| Compound | Symmetry | System | Theory | Remark | Result |
|---|---|---|---|---|---|
| Ta(110) slab, initially bare, with Cl surface coverage of 3.3 atoms per square nanometre | - | reaction 1/2 Cl2(g) → Cl(surface), 0.92 nm² surface cell | r²SCAN+rVV10 | this method missed its lab check | mean reaction energy (from zero up to this coverage) -3.80 eV; mean reaction energy (from 1.1 per nm² up to this coverage) -3.84 eV |
| VN | P-6m2 | Au on N's site, rich limits set by the pure elements or spontaneous vacancies, ignoring other compounds | RPBE on r²SCAN geometries | not checked against measurements | solution energy (V-rich, Au from bulk Au) 8.71 eV; solution energy (N-rich, Au from bulk Au) 10.65 eV |
| gas-phase ion-pair formation e⁻ + Hf(NMe2)(OH)2 → Hf(OH)2⁻ + NMe2⁺ (rearranged) + e⁻ | - | - | B2GP-PLYP-D3(BJ)//ωB97X-D3(BJ) | not checked against measurements | thermochemical threshold energy at 0 K 9.42 eV |
| the reaction CH2CCC* → CH2C* + C2* on Co/Si-terminated CoSi2(110) | - | - | optB88-vdW//rev-vdW-DF2 | not checked against measurements | reaction energy (each species adsorbed separately) 0.60 eV |
| bixbyite (Ia-3) In2O3 with a hydroxylated (111) face carrying bridging OH at an areal density of 3.4 nm⁻² | - | In atom (in C2H6In; bonded to 2 C, and to 2 O of the surface) of the adsorbed product of the step O-H* + InMe3 → O-InMe2* + CH4, at a coverage of 0.56/nm² | PBEsol ΔSCF on r²SCAN+rVV10 geometries | not checked against measurements; the product may have lower forms | core-level In 3d5/2 binding-energy shift (relative to In bonded to 3 C in gaseous InMe3) -1.77 eV |
| gas-phase addition reaction of OsO4 with HF giving OsO3(OH)F | - | - | PW6B95-D3(BJ)//ωB97X-D3(BJ) | not checked against measurements | reaction enthalpy at 298 K 56.2 kJ/mol |
| nitrogen-doped polar orthorhombic ZrO2 (space group Pca2_1), N on 3.12% of anion sites, compensating V_O on 1.56% of O sites | - | clamping: polar-phase (111) plane at 0% biaxial strain, orientation: lowest in energy for this phase, cell: Zr32O61N2 | LDA | not checked against measurements | energy relative to the polar Pca21 film 0.0 meV per formula unit |
| reaction Rh(MeCp)(chd)* → Rh(cyclo[C(CH2)CHCHCHCH])(chd)* + H* on Rh(111) precovered with 7.6 O per nm² | - | 1.57 nm² cell, chd: 1,3-cyclohexadiene | rev-vdW-DF2 | the layer has a lower arrangement that the search missed; the barrier may be too high, as the path starts above the reactants' lowest state; the layer rearranges into a higher form than its reference, and a lower one may exist; the search may have missed a lower arrangement of the layer | C-H distance in the transition state (breaking bond) 1.48 Å; magnitude of the transition state's imaginary frequency (rigid slab) 895 cm-1; net Bader charge on the adsorbate in the transition state 0.42 e; zero-point correction to the forward barrier -0.18 eV |
| Nb adatom on a free-standing 1H-MoTe2 monolayer containing a single top-layer Te vacancy | - | - | rev-vdW-DF2 on r²SCAN+rVV10 geometries | the same calculation in r2SCAN+rVV10 missed its lab check | binding energy (at its deepest site, against the free atom, positive if bound) 6.50 eV; energy relative to an adatom on the pristine sheet (at its deepest site) -4.10 eV |
| gaseous As(OH)(OiPr)2 | - | name: hydroxydiisopropoxyarsine | ωB97M-V//ωB97X-D3(BJ) | not checked against measurements | vertical ionization energy 9.68 eV; adiabatic ionization energy 8.92 eV; adiabatic electron affinity (the anion is in loosely held pieces) 0.35 eV; anion vertical detachment energy (the anion is in loosely held pieces) 1.81 eV |
| cubic Mo3Si | No. 223 | Fe_Si defect | optB86b-vdW on r²SCAN geometries | not checked against measurements | solution energy (against bulk Fe and bulk Si) 1.53 eV |
| monoclinic HfO2 | P21/c | N on O's site next to Ta on Hf's site, charge 0, on the O site with 4 Hf at 2.14 to 2.25 Å | r2SCAN | - | Bader charge of Hf (one atom 3.0 Å from the defect's centre) 2.63 e; Bader charge of O (one atom 3.1 Å from the defect's centre) -1.28 e; Bader charge of O (one atom 3.2 Å from the defect's centre) -1.29 e; Bader charge of O (mean over 2 atoms 3.3 Å from the defect's centre) -1.29 e; Bader charge of O (one atom 3.4 Å from the defect's centre) -1.35 e; Bader charge of O (one atom 3.7 Å from the defect's centre) -1.35 e |
| lone S atom on free-standing 2D h-BN with a 6-atom ring vacancy, the pore rim of 6 atoms each carrying one H | - | - | transition-state theory on rev-vdW-DF2 on r²SCAN+rVV10 geometries | not checked against measurements; bonds of the sheet break open; the atom probably desorbs more easily than it passes; rough, by a factor of ten or more; no tunnelling | log10 of the rate of crossing the barrier through the sheet in s⁻¹ (from where it lands, 25 °C) -20.2; log10 of the rate of crossing the barrier through the sheet in s⁻¹ (from where it lands, 400 °C) -2.1 |
| (2×1)-reconstructed Si0.5Ge0.5(100) surface with each dimer atom terminated by one chlorine atom | - | etch step (*Si)2GeCl2 + HCl(g) → (*Si)GeCl3 + *SiH (HCl breaking the Ge-Si back bond; once the site has reacted with 1 HCl), Ge center, neighbors before reaction Cl (2.17 Å), Cl (2.19 Å), Si (2.41 Å) and Si (2.43 Å), scission of the 2.43 Å bond, 1.22 nm² cell | transition-state theory on RPBE//r²SCAN+rVV10 | r2SCAN+rVV10 missed its lab check on barriers; includes the strain of a crowded layer; one random arrangement of the alloy | log10 of the rate of crossing the barrier in s⁻¹ (from the gas at 1 Torr, per free site, 25 °C) -32.9; log10 of the rate of crossing the barrier in s⁻¹ (from the gas at 1 Torr, per free site, 250 °C) -17.6; log10 of the rate of crossing the barrier in s⁻¹ (from the gas at 1 Torr, per free site, 600 °C) -9.3 |
| ZrCl4 on α-quartz SiO2(0001) with 9.7 F per nm² | - | undissociated, 0.70 molecules/nm² | r²SCAN+rVV10 | not checked against measurements | adsorption energy (negative if bound) -0.49 eV |
| C | Fd-3m | Co on C's site, net spin 0 μB at charge +1 and 1 μB at charge 0 | DD-r²SCAN | such values missed their lab check | vertical emission energy if radiative (electron capture at charge +1) 3.34 eV; vertical photoionization energy (electron release from charge 0) 3.87 eV; vertical emission energy if radiative (hole capture at charge 0) 1.72 eV; vertical photoionization energy (hole release from charge +1) 2.25 eV |
| added carbon atom in amorphous Ru72B28 | - | mean of the values at each cell's most stable position | r2SCAN | a most stable site has a host atom moved to another place, and a lower one may have been missed; a learned potential made the glass | distance from C to the nearest host atom 1.98 Å; coordination number of C 5.7 |
| interstitial H in amorphous In-Ti-O with an In/Ti atomic ratio of 5/1 | - | averaged over samples | r2SCAN | a learned potential made the glass; the activation energy is too high, to judge by measurements on In-Ga-Zn oxides | long-range migration barrier from the deepest site (charge +1) 1.33 eV |
| TS of the protolysis Ti(OH)3Cl(g) + H2O(g) → Ti(OH)4(g) + HCl(g) | - | on the singlet potential energy surface | ωB97X-D3(BJ) | - | H-Cl distance (forming bond) 1.52 Å; H-Cl Mayer bond order (forming bond) 0.56 |
| gaseous InMe(NMe3) | - | name: methyl(trimethylamine)indium | binary-encounter-Bethe (BEB) theory on G0W0 levels//ωB97X-D3(BJ) | not checked against measurements | electron energy at the peak of the ionization cross section 70 eV |
| GaN:Li,Ta (16.7 and 16.7 cat%, respectively), layered hexagonal structure with the layers fixed flat | - | 0 GPa, Ga32Li8Ta8N48 quasirandom supercell, single configuration | HSE06 on r²SCAN+rVV10 geometries | not checked against measurements | highest filled level relative to the wurtzite phase's (aligned at the anions) 0.00 eV; lowest empty level relative to the wurtzite phase's (aligned at the anions) -0.36 eV |
| amorphous oxide of In and Ga in the atomic ratio 3:1 | - | O atom (bonded to 4 In at 2.09 to 2.36 Å), undefected host, quenched structure no. 8 | r²SCAN with semicore states | such values missed their lab check; a learned potential made the glass | quadrupole coupling C_Q of ¹⁷O -2.29 MHz |
| sapphire (Al2O3) | - | Hf_Al-Zn_Al complex, charge +1, spin 1/2, about C1 symmetry, nucleus: O with 4 Al at 1.86 to 1.99 Å, 2.4 Å from the atom with the most spin | DD-PBE0 on HSE06 geometries | HSE06, which gave the structure, may spread the hole too far | isotropic ¹⁷O hyperfine coupling a -14.4 MHz; axial ¹⁷O hyperfine coupling b (A∥ = a + 2b) -16.0 MHz; quadrupole coupling eQVzz/h of ¹⁷O 2.82 MHz; net spin on the atom (in its Voronoi cell) 0.091 electrons |
| Mg adatom on Pd(111) | - | - | PBEsol | - | distance to the nearest Pd atom (at the easiest hop's saddle) 2.46 Å; height above the clean surface's outermost atom (at the easiest hop's saddle) 1.93 Å; Bader charge (at the easiest hop's saddle) 1.26 e; magnitude of its Hirshfeld spin moment (at the easiest hop's saddle) 0.00 μB |